Calculated properties

amorphous In-Ga-Zn-O (In:Ga:Zn = 3:1:2), O atom (neighbours Ga at 1.82 Å (which has 4 O), Zn at 2.00 Å (3 O), In at 2.11 Å (5 O), Zn at 2.24 Å (6 O); 2.41 Å from the defect) at an O vacancy holding one H (charge -1; as H on metal; the missing O was bonded to 1 In and 2 Zn; nearest metals Zn at 1.8 Å, In at 1.9 Å, Zn at 1.9 Å, In at 3.1 Å and Ga at 3.5 Å) by LAK ΔSCF on r2SCAN geometries (remark: not checked against measurements; a learned potential made the glass; it may ionize in a larger cell; metals trap two of the electrons, and in HSE06 such forms are almost never as stable as charge +1; without the cell's charged background, about 0.2 eV higher per unit of positive charge) → O 1s BE shift vs. mean O BE of the defect-free film -0.17 eV
cubic Y2O3, complex formed by Y-site Ca and a H interstitial defect, charge 0, C1 symmetry, local vibrational mode: the highest of 3, mainly a stretch of O-H by PBEsol at r2SCAN's lattice → harmonic frequency 3183 cm⁻¹
ordered In0.75Al0.25As (P-43m), Al-site Bi, ordered phase of the alloy, optimal growth conditions for incorporation, chemical potentials of 0 eV (Bi) and -1.13 eV (Al) relative to their elemental references by r2SCAN+rVV10 with HSE06 band edges (remark: not checked against measurements) → energy of formation for net charge +2 with the electron chemical potential at the VBM 0.38 eV, energy of formation for net charge +1 with the electron chemical potential at the VBM 0.54 eV, energy of formation for net charge 0 with the electron chemical potential at the VBM 1.19 eV, energy of formation for net charge -1 with the electron chemical potential at the VBM 3.12 eV, defect formation energy E^f for a mid-gap Fermi level 1.06 eV
amorphous In-Ga-Zn-O (In:Ga:Zn = 2:3:1), Ga atom (bonded to 5 O at 1.84 to 2.15 Å), defect-free, melt-quenched sample 5 by r2SCAN (remark: such values missed their lab check; a learned potential made the glass) → ⁷¹Ga quadrupolar coupling constant C_Q -21.9 MHz, electric field gradient asymmetry parameter 0.43
the reaction N2H4* → NH2NH* + H* on Rh(111) precovered with 3.0 PF3 per nm², 1.01 nm² cell by RPBE//rev-vdW-DF2 (remark: not checked against measurements) → ΔE of reaction with adsorbates at infinite separation -0.12 eV
amorphous In-Ga-Zn-O (In:Ga:Zn = 1:4:1), O atom (bonded to 1 In, 1 Ga and 1 Zn; 3.26 Å from the defect) at an O vacancy holding two H (charge +2; as one H on metal and a hydroxyl; the missing O was bonded to 1 In, 1 Ga and 1 Zn; nearest metals Ga at 2.1 Å, Zn at 2.2 Å, In at 2.7 Å, Ga at 2.8 Å and Zn at 3.1 Å) by r2SCAN (remark: such values missed their lab check; a learned potential made the glass) → ¹⁷O quadrupole coupling C_Q (eQV_zz/h) 5.03 MHz, electric field gradient asymmetry parameter 0.20
ordered Ga0.5Al0.5Sb (P-4m2), Ga-site Ta, alloy with an ordered atomic arrangement by DD-RSH-CAM → Ta–Sb nearest-neighbour bond length for charge +1 2.69 Å, displacement of Ta from the lattice site in charge state +1 0.03 Å, Ta–Sb nearest-neighbour bond length for charge 0 2.71 Å, displacement of Ta from the lattice site in charge state 0 0.02 Å
α-cristobalite SiO2(101) slab bearing 4.9 single silanols (≡Si-OH) per square nanometer of surface, band of the bend of OH bonded to Si (mixed with the motion of the slab's own bonds; the lower in wavenumber of 2 such; one mode per cell) at the reacting site after the step O-HfBr3* + NH3 → O-HfBr2(NH2)* + HBr (earlier: HfBr4 binds at O-H and loses Br as HBr), supercell cross-section 1.6 nm² by HSE06-D3(BJ) (remark: not checked against measurements; the product may have lower forms; less sure, as it couples to atoms that were held) → out-of-plane IR intensity per cell 100 km/mol
Hdmap adsorbed on Al-terminated Ni2Al3(10-11), Hdmap: 1-dimethylamino-2-propanol by optB88-vdW//rev-vdW-DF2 (remark: the same calculation in rev-vdW-DF2 missed its lab check on binding energies) → harmonic Gibbs free energy of adsorption at 10 Pa and 200 °C 0.03 eV, harmonic Gibbs free energy of adsorption at 10 Pa and 300 °C 0.32 eV, harmonic Gibbs free energy of adsorption at 10 Pa and 400 °C 0.61 eV
SiCl4 adsorbed on Ni-terminated δ-Ni2Si(100) (axes b < a < c) precovered with 2.9 CH2CHCH2 per nm², 1.05 nm² cell by rev-vdW-DF2 (remark: this method missed its lab check on clean surfaces; it binds differently on the clean surface) → weakening of adsorption relative to the clean surface (positive if weaker) 0.46 eV
the aqueous cleavage of the Si-C bond of SiF3-CH2Si(OH)3 (a cluster model of SiC or SiCO) by F⁻, 3 further explicit waters, etchant at 1 mol/L, associative path by r2SCAN-D4/SMD//B3LYP-D4 (remark: this method missed its lab check) → Gibbs free energy barrier at 25 °C (largest rise from the reactants or any preceding minimum, including off-path minima) 108.6 kJ/mol, common logarithm of the transition-state theory (TST) rate per bond per second in 1 molar etchant at 25 °C -6.2
wurtzite Zn0.67Mg0.33O(0001) film sandwiched between V-terminated VN(111) electrodes under short-circuit conditions, 8 cation layers thick, ordered alloy with zigzag minority-cation chains, rock-salt VN strained to match the film, single domain by spin-polarized r2SCAN+rVV10 on geometries relaxed without spin (remark: the same calculation in HSE06 missed its lab check; an electrode reconstructed; an interface reacted; carriers spilled into the film in r2SCAN+rVV10, so barriers and fields reflect a pinned band edge, not the interface) → electron SBH at the interface on the tail side of the polarization vector -1.22 eV, electron barrier height for polarization directed toward the interface 0.54 eV, hole SBH at the interface on the tail side of the polarization vector 3.33 eV, p-type SBH (polarization into the interface) 1.57 eV
amorphous silicon oxycarbide with 9% C and no H (modelled as Si42C10O64), reaction Si-O + H2S → Si-SH + H-O of one molecule with one Si-O bond, at one 1.63 Å bond picked as typical, with the attacked Si bonded to 4 O, and the leaving O to 2 Si at an angle of 134° to the bond by rev-vdW-DF2 on r2SCAN+rVV10 geometries (remark: the same calculation in r2SCAN+rVV10 missed its lab check on reaction energies; the glass is a bond-switching model) → ΔE_rxn (vs. free molecule + empty glass, negative = favourable) 1.53 eV
mono-Cl-terminated Si(111), one Cl per top-layer Si, etch step Cl(g) → Cl (on the site's own Si), with the surface's Si-Si and Si-Si (the named bond) parted, and Si-Cl formed (the first reaction of Cl• near the Si-Si back bond of (*Si)2SiCl2; once the site has reacted with 1 Cl2), 1.15 nm^2 surface supercell by r2SCAN+rVV10 (remark: an adsorbed atom starts beneath the surface; includes the strain of a crowded layer; without the halogen atom's spin-orbit coupling) → ZPE correction to E_TS (referenced to separated reactants) 0.00 eV, ΔZPE of adsorption before reaction 0.01 eV
wurtzite GaN (P63mc), Si on Ga's site next to interstitial N, charge +1, spin 1/2, about Cs symmetry, nucleus: N with 1 N at 1.35 Å and 2 Ga at 1.90 Å, part of the defect and with the most spin by r2SCAN on HSE06 geometries → ¹⁴N quadrupole coupling constant e²qQ/h -3.49 MHz, Voronoi atomic spin population ρ 0.662 electrons
interstitial hydrogen in amorphous indium tin zinc oxide (In:Sn:Zn = 4:1:1), model 2 (150 atoms/cell) by DD-PBE0 + transition-state theory with r2SCAN prefactors (remark: a learned potential made the glass; the activation energy is too high, to judge by measurements on In-Ga-Zn oxides) → log10 of the defect diffusion coefficient in cm²/s for charge state +1 at 100 °C -16.6, log10 of the defect diffusion coefficient in cm²/s for charge state +1 at 200 °C -13.4, log10 of the defect diffusion coefficient in cm²/s for charge state +1 at 300 °C -11.3, log10 of the defect diffusion coefficient in cm²/s for charge state +1 at 400 °C -9.9
Co at the Σ17 (410)[001] symmetric tilt grain boundary in fcc Cu, substituting for Cu, 3.79 solute atoms per nm² by LDA + Landauer transport (remark: the same calculation in r2SCAN missed its lab check on pure metals' clean boundaries; the functionals differ widely on the added resistance; what a magnetic solute adds depends strongly on the functional; may not be converged) → segregation-induced change in GB specific resistance 0.257 fΩ m², Sharvin-corrected specific resistance 0.382 fΩ m², 1 − T̄ (T̄ = mean electron transmission probability) 30.3 %, areal Landauer conductance 0.7935 ×10¹⁵ S/m²
mono-H-terminated Ge(111), one H per top-layer Ge, etch step (*Ge)3Ge(NH2) + HCl(g) → (*Ge)2GeCl(NH2) + *GeH (HCl breaking the Ge-Ge back bond), 1.25 nm^2 surface supercell by transition-state theory on r2SCAN+rVV10 (remark: this method missed its lab check on barriers; a higher saddle may lie on the way) → log10(rate/s⁻¹) per free site, from the gas at 1 Torr and 25 °C -18.8, log10(rate/s⁻¹) per free site, from the gas at 1 Torr and 250 °C -9.7, log10(rate/s⁻¹) per free site, from the gas at 1 Torr and 600 °C -4.7, log10 of the rate constant (s⁻¹) from the adsorbed state at 25 °C -18.1, log10 of the rate constant (s⁻¹) from the adsorbed state at 250 °C -4.7, log10 of the rate constant (s⁻¹) from the adsorbed state at 600 °C 2.5
gaseous Ru(NMe2), name: (dimethylamido)ruthenium by binary-encounter-Bethe (BEB) theory on G0W0 levels//ωB97X-D3(BJ) (remark: not checked against measurements) → electron-impact total ionization cross section (TICS) at 50 eV 17.4 Å², electron-impact total ionization cross section (TICS) at 70 eV 17.9 Å², electron-impact total ionization cross section (TICS) at 100 eV 17.2 Å², electron-impact total ionization cross section (TICS) at 200 eV 13.5 Å², electron-impact total ionization cross section (TICS) at 500 eV 7.92 Å², electron-impact total ionization cross section (TICS) at 1000 eV 4.79 Å²
a-InGaZnO4 with 6.9 surface OH sites per nm², band of the bend of OH bonded to Ga and In (the higher in wavenumber of 2 such; one mode per cell) at the reacting site before the step O-H* + Si(OEt)4 → O-Si(OEt)3* + EtOH, supercell cross-section 1.2 nm² by rev-vdW-DF2 (remark: such values missed their lab check in r2SCAN+rVV10; one small patch, and a learned potential made the glass) → harmonic vibrational frequency 918 cm⁻¹
additional Ar atom in a-Ta4N5, in one cell, at the most stable site, with nearby atoms N 2.53, N 2.57, Ta 2.58, N 2.69, N 2.70, N 2.77, N 2.86, Ta 3.00, Ta 3.05, Ta 3.12 Å away by r2SCAN (remark: a learned potential made the glass) → vibration frequency of the softest of the three argon modes in a static host 173 cm⁻¹, Ar vibrational frequency (host atoms fixed, middle of three modes) 223 cm⁻¹, Ar vibrational frequency (frozen host, highest of three modes) 302 cm⁻¹
AlH(CH3)2 on Al/Co-terminated CoAl(110) in the presence of preadsorbed CO (6.6 × 10¹⁴ cm⁻²), cell cross-section 0.91 nm^2 by rev-vdW-DF2 → shortest Al–Co bond length between adsorbate and surface 2.53 Å, nearest-neighbour distance from adsorbate Al to surface Al 2.88 Å, shortest H–Co bond length between adsorbate and surface 1.53 Å, adsorbate Al–C bond length 1.98 Å, adsorbate Al–H bond length 1.89 Å
CH3CHI/Pt(111) adsorption system by r2SCAN+rVV10//rev-vdW-DF2 (remark: the same calculation in rev-vdW-DF2 missed its lab check) → formation energy referenced to gas-phase CH4, HI and H2 0.08 eV
outward diffusion of N at the Si/Ti-terminated Ti5Si3(0001) surface, 2.1 N atoms/nm², from its most stable site up to 2.15 Å deep to that on the surface by rev-vdW-DF2 + harmonic transition-state theory (remark: not checked against measurements) → decadic logarithm of the 200 °C rate coefficient in s⁻¹ -10.3, decadic logarithm of the 300 °C rate coefficient in s⁻¹ -6.2, decadic logarithm of the 400 °C rate coefficient in s⁻¹ -3.3
amorphous phase of GeSe, one H2 molecule, at one cell's bottleneck, in a ring of 9 Ge and 4 Se atoms, centred 1.87 Å from the nearest atom of the undisturbed glass, closest contact H to Se 2.27 Å by r2SCAN on r2SCAN+rVV10 geometries (remark: not checked against measurements; a learned potential made the glass) → permeation barrier (highest point on the lowest-barrier path through the glass, relative to the free gas) 0.83 eV, migration energy E_m (deepest site to the peak of the lowest-barrier path across the glass) 0.58 eV
argutite (GeO2), complex formed by Ge-site Al and a vacancy on the O sublattice, charge 0, spin 1/2, about C2v symmetry, nucleus: O with 3 Ge at 1.88 to 1.90 Å, 1.9 Å from the atom with the most spin, mean of 4 alike by HSE06 (remark: this charge is never the stable one) → ¹⁷O HFC principal value A_ii (lowest in magnitude) -43.4 MHz, oxygen-17 hyperfine interaction tensor eigenvalue with the middle absolute value -43.7 MHz, largest-magnitude principal value of the ¹⁷O hyperfine tensor -58.3 MHz, A_iso^core(¹⁷O) 3.05 MHz
H2O2 on Mo(110) with 4.5 preadsorbed N(CH3)2 per nm², cell cross-section 1.12 nm^2 by rev-vdW-DF2 → Bader net charge Q_ads -0.09 e, adsorption-induced work function change 0.09 eV, largest harmonic frequency of the adsorbed species 3595 cm⁻¹
the reaction CHCHCC* → C2H2* + C2* on Si/Ti-terminated C54-TiSi2(131) (axes a < b < c) by harmonic transition-state theory on r2SCAN+rVV10//rev-vdW-DF2 (remark: the same calculation in rev-vdW-DF2 missed its lab check on barriers) → log10(k_1/s⁻¹), forward step, T = 200 °C -4.8, log10(k_1/s⁻¹), forward step, T = 300 °C -1.6, log10(k_1/s⁻¹), forward step, T = 400 °C 0.7, log10 of the reverse rate coefficient in s⁻¹ per surface site at 300 °C, for unit coverages of the reacting species -2.8
Si3Ge (P-4m2) with O on 2.08% of the Si sites (7.5×10²⁰ cm⁻³), ordered alloy, periodic array of neutral dopants, site beside 2 Si and 2 Ge, at the undoped r2SCAN lattice, site symmetry mm2, no spin-orbit coupling by LAK on r2SCAN geometries (remark: not checked against measurements) → dopant-induced VB edge shift (host-core reference) -0.174 eV, Bloch spectral weight of the VB edge 74 %, O share of the VB edge 1.9 %
h-BN (P63/mmc), C on B's site next to C on N's site, at the measured lattice, charge +1, spin 1/2, about C2v symmetry, nucleus: B with 2 N at 1.43 Å and 1 C at 1.54 Å, 1.54 Å from the atom with the most spin, mean of 2 alike by HSE06 (remark: in a test radical the isotropic part was over 25% off the all-electron value) → isotropic hyperfine parameter a for ¹¹B -18.7 MHz, ¹¹B anisotropic hyperfine constant b (A∥ = a + 2b) 1.19 MHz
lanthanum-doped rocksalt ZnO, dopant site fraction 12.5%, compensating cation-vacancy site fraction 6.25%, σ = 0, single SQS configuration, Zn39La6O48 by r2SCAN+rVV10 (remark: not checked against measurements) → lattice constant a 4.394 Å
hydroxylated bixbyite In2O3(111) with 3.4 bridging OH/nm², reaction O-H* + InMe2(dmp) → O-InMe2* + NMe2Pr (first ligand exchange; dmp = 3-dimethylaminopropyl), periodic surface cell, 1.78 nm² by HSE06-D3(BJ)//r2SCAN+rVV10 (remark: r2SCAN+rVV10 missed its lab check on barriers; a higher saddle may lie on the way; the path ends above the lowest product, and the step's own rise may be far lower) → overall reaction barrier, maximum energy rise from any state to a subsequent state, including product desorption 0.93 eV